Calculated properties

With r2SCAN, we obtain for the W2N (fcc metal with ordered N in half of its octahedral holes)(001) / fcc Rh(111) junction (from bottom to top, interface supercell of 5:15 surface cells, strain no more than 1.5%, close-packed rows 4° off those of the crystal before) (remark: this method missed its lab check; an idealized interface; it has moments that may be an artifact) a work of adhesion (between the lower W2N and the upper Rh) of 4.15 J/m².